Simulation summary

Compound & Space group & Method & Formation enthalpy [eV per atom] \\
\hline
cubic Ca3 K1 Nb4 O12 & No. 204 & r²SCAN & -3.0 \\
Mg2Mo3O8 & R3m & r²SCAN & -2.3 \\
cubic La1 Ni2 O6 Sr1 & No. 225 & r2SCANh & -2.2 \\
tetragonal C3 Mo2 V2 & No. 139 & r²SCAN & -0.3 \\
MgMnPd & P4/nmm & r²SCAN & -0.4 \\
monoclinic Ca1 Co2 O4 & No. 10 & r2SCAN+rVV10 & -1.9 \\
hexagonal lithium borocarbide (LiBC) & No. 194 & r²SCAN & -0.4 \\
Ti2Ta3V3O16 & P-1 & r²SCAN & -3.0 \\